Simulation summary

We ran r2SCAN+rVV10 on rhombohedral Cd₅TeS₄ [R3m] and found that its square root of the c-axis mean-square displacement (MSD) of Cd at 298 K is 0.147 Å, its 298 K rms displacement ⟨u_⊥c²⟩^(1/2) of cadmium atoms is 0.149 Å, its square root of the c-axis mean-square displacement (MSD) of Te at 298 K is 0.140 Å, its 298 K rms displacement ⟨u_⊥c²⟩^(1/2) of tellurium atoms is 0.164 Å, its square root of the c-axis mean-square displacement (MSD) of S at 298 K is 0.130 Å and its 298 K rms displacement ⟨u_⊥c²⟩^(1/2) of sulfur atoms is 0.125 Å.
We ran DFT-r2SCAN on triclinic Rb₆CrF₁₂ [P1̄] and found that its magnetic moment per atom is 0.00 Bohr magnetons per atom.
When a K antisite on the Na site (K_Na) in tetragonal KNaNdTaO₅ [P4/nmm] (under the most favorable growth conditions for the defect) is calculated with r2SCAN with HSE06 band edges (remark: further charges may be stable), the defect formation energy at the valence band maximum (q = 0) is 0.54 eV.
When the 193Ir Mössbauer spectrum of IrSbSe4 [C2/m] is calculated with r2SCAN+rVV10, the Mössbauer quadrupole splitting of iridium is 1.05 mm/s, the electric field gradient Vzz at Ir is 6.51 ×10²¹ V/m² and the asymmetry parameter η of the Ir EFG tensor is 0.55.
We ran r2SCAN+rVV10 on monoclinic CrNpSe₄ [P2/m] and found that its electron affinity of an isolated layer is 5.56 eV and its relaxation strain of the exfoliated layer is 0.0 %.
We ran r2SCAN with HSE06 band edges on Cl substituting for O (Cl_O) in wolframite-type indium vanadate [P2/c] (4g position, fractional coordinates 0.25, 0.12, 0.61, growth environment where the defect forms most readily) (remark: further charges may be stable) and found that its defect formation energy at the valence band maximum (q = +1) is -0.70 eV.
We ran r2SCAN+SOC on rhombohedral FeIr₂Al₄ [R3̄m] and found that its orbital contribution to the Ir magnetic moment with spins oriented along the a axis is 0.015 μ_B.
We ran DFT-r2SCAN on monoclinic Rb₃K₂IrO₆ [C2/m] and found that its Fermi-level density of states g(EF) in the presence of SOC is 0.27 per eV per atom.
We ran DFT-r2SCAN on triclinic Ag₂RhV₂Se₆ [P1̄] and found that its hole effective mass at 5° from [110] is 0.33 m_0, its hole effective mass at 16° from [11̄0] is 1.5 m_0 and its effective hole mass along a direction tilted 9° from the c axis is 3.2 m_0.
When the 197Au Mössbauer spectrum of hexagonal Au₂Ge₃ [P6₃/mmc] is calculated with DFT-r2SCAN, the Mössbauer quadrupole splitting of gold is -0.37 mm/s, the electric field gradient Vzz at Au is -3.50 ×10²¹ V/m² and the asymmetry parameter η of the Au EFG tensor is 0.00.
We ran r2SCAN+rVV10 shifted to the HSE06 gap on CsVCl14 [C2] and found that its direct optical absorption coefficient α at λ = 589 nm is 16 per μm.
When cubic CuRh₂O₄ is calculated with DFT-r2SCAN, the spin-wave stiffness is 722 meV Å² and the exchange stiffness parameter is 3.7 pJ/m.
When triclinic C₂₀H₂₄N₂O₆ [P1̄] is calculated with r2SCAN+rVV10 shifted to the HSE06 gap, the Abbe coefficient is 4.8.
We ran r2SCAN+rVV10 on TlHgAlCl4 [C2/m] and found that its electric field gradient Vzz at Hg is -3.01 ×10²¹ V/m², its asymmetry parameter η of the Hg EFG tensor is 0.33, its magnitude of the Hg quadrupole coupling constant is 28.1 MHz and its position of the highest-frequency peak in the mercury NQR spectrum is 14.3 MHz.
We ran r2SCAN with HSE06 band edges on Nb on Ti's site in normal spinel Mg2TiO4 [Fd-3m] and found that its (+1/0) donor level above the valence band is 5.14 eV, its (+1/0) donor level below the conduction band is 1.16 eV and its (0/-1) acceptor level below the conduction band is 0.43 eV.
We ran r2SCAN+SOC on Mg2AlCr3S8 [R-3m] and found that its Cr orbital magnetic moment (spin quantization axis along c) is -0.016 μ_B and its orbital contribution to the Cr magnetic moment with spins oriented along the a axis is -0.016 μ_B.
We ran r2SCAN+rVV10 on tetragonal BaFeB [P4/nmm] and found that its electric field gradient Vzz at Ba is -22.0 ×10²¹ V/m², its asymmetry parameter η of the Ba EFG tensor is 0.00, its magnitude of the Ba quadrupole coupling constant is 125 MHz, its position of the highest-frequency peak in the barium NQR spectrum is 62.7 MHz, its electric field gradient Vzz at Fe is 6.00 ×10²¹ V/m² and its asymmetry parameter η of the Fe EFG tensor is 0.00.
In experiments on CoF3 (R-3c), the formation enthalpy is -187 kcal/mol (single crystal, 298 K). We ran r2SCAN+U on trigonal CoF₃ (cobalt trifluoride) [P3₁21] and found that its enthalpy of formation is -2.12 eV per atom.
When La2Y3Sc [C2/c] is calculated with DFT-r2SCAN, the magnitude of the Sc quadrupole coupling constant is 3.46 MHz and the position of the highest-frequency peak in the scandium NQR spectrum is 0.701 MHz.
We ran DFT-r2SCAN on the 193Ir Mössbauer spectrum of AcIrBeN [P4/nmm] and found that its Mössbauer quadrupole splitting of iridium is 3.13 mm/s, its electric field gradient Vzz at Ir is 20.3 ×10²¹ V/m² and its asymmetry parameter η of the Ir EFG tensor is 0.00.
When orthorhombic Tl₂Cu₂GeTe₄ [Fmm2] is calculated with r2SCAN+rVV10, the asymmetry parameter η of the Cu EFG tensor is 0.07.
When orthorhombic Pd₂As [Cmc2₁] is calculated with HSE06+SOC, the thermopower S (undoped, T = 300 K) is -5 uV/K.
When the CaZrO₃(100) (Pnma)/Bi₂GeO₅(110) (Cmc2₁) interface is calculated with r2SCAN+rVV10 with HSE06 band edges (remark: this method missed its lab check), the conduction band discontinuity ΔEc (positive if higher in CaZrO₃) is 1.50 eV.
We ran r2SCAN+rVV10 with HSE06 band edges on Cr substituting for Ba (Cr_Ba) in hexagonal antiperovskite Ba₃SbN [P6₃/mmc] (under the most favorable growth conditions for the defect) (remark: further charges may be stable) and found that its defect formation energy at the valence band maximum (q = +4) is 1.56 eV, its defect formation energy at the valence band maximum (q = +3) is 0.95 eV, its defect formation energy at the valence band maximum (q = +2) is 0.70 eV, its defect formation energy at the valence band maximum (q = +1) is 1.21 eV and its defect formation energy at the valence band maximum (q = 0) is 1.99 eV.
When Fe substituting for Zn (Fe_Zn) in orthorhombic CdZnO₂ [Pna2₁] (under the most favorable growth conditions for the defect) is calculated with r2SCAN with HSE06 band edges (remark: further charges may be stable; Its formation energy is below zero at every Fermi level, so either the crystal takes up this defect in bulk, or a competing phase that would limit it isn't listed), the defect formation energy at the valence band maximum (q = +3) is -1.44 eV and the defect formation energy at the valence band maximum (q = +2) is -1.32 eV.
We ran r2SCAN+SOC on Cu2ZrSe3 [C2/m] (remark: The undoped crystal's own electrons and holes change the coefficient by 10 μV/K or more up to 10¹⁸ per cm³ at 600 K and up to 10¹⁹ at 900 K, and the second set's often at heavier doping and lower temperature too. Those values, of which some even have their sign reversed, hang on the gap, and on giving electrons and holes the same relaxation time. r2SCAN usually makes a gap too narrow) and found that its undoped Seebeck coefficient along the third-best conducting direction at 600 K is 132 uV/K and its undoped Seebeck coefficient along the third-best conducting direction at 900 K is 123 uV/K.
We ran DFT-r2SCAN on the 197Au Mössbauer spectrum of orthorhombic Y₂AuS [Cmcm] and found that its Mössbauer quadrupole splitting of gold is -3.56 mm/s, its electric field gradient Vzz at Au is -33.3 ×10²¹ V/m² and its asymmetry parameter η of the Au EFG tensor is 0.24.
We ran DFT-r2SCAN on Ba5Rh2Au [I4/mcm] and found that its electric field gradient Vzz at Au is -15.3 ×10²¹ V/m², its asymmetry parameter η of the Au EFG tensor is 0.00, its magnitude of the Au quadrupole coupling constant is 202 MHz and its position of the highest-frequency peak in the gold NQR spectrum is 101 MHz.
We ran DFT-r2SCAN on tetragonal RaFeAsO [P4/nmm] and found that its electronic density of states at the Fermi level N(EF) is 0.68 per eV per atom.
We ran DFT-r2SCAN on tetragonal CeYCu₂O₂Se₂ [P4mm] and found that its ⟨q_Bader⟩(Ce) is 2.00 e, its ⟨q_Bader⟩(Y) is 2.16 e, its ⟨q_Bader⟩(Cu) is 0.35 e, its ⟨q_Bader⟩(O) is -1.37 e and its ⟨q_Bader⟩(Se) is -1.06 e.
When Gd substituting for Bi (Gd_Bi) in monoclinic Bi₆MgO₈(SO₄)₂ [C2] (Wyckoff position 4c at (0.02, 0, 0.69), growth conditions giving the defect its lowest formation energy) is calculated with r2SCAN with HSE06 band edges (remark: further charges may be stable), the formation energy for EF in the middle of the band gap is 0.33 eV.
We ran r2SCAN+rVV10 and r2SCAN on orthorhombic RbGeBr₃ (rubidium germanium bromide) [Pna2₁] and found that its electron-polaron mass m_pol is 0.98 m_0.